Simulation summary

GGA-PBEsol run on SiO2(101) (α-cristobalite, 4.9 single silanols/nm²), band of the O-H stretch of OH bonded to Si (one mode per cell) at the reacting site after the step Mg-O-H* + HfCl4 → Mg-O-HfCl3* + HCl (earlier: MgCp2 binds at O-H and loses Cp as CpH, then H2O replaces the grafted group's Cp with OH, releasing CpH), cell area 1.6 nm² (remark: not checked against measurements; the product may have lower forms) finished: infrared intensity per cell for polarization perpendicular to the surface = 44 km/mol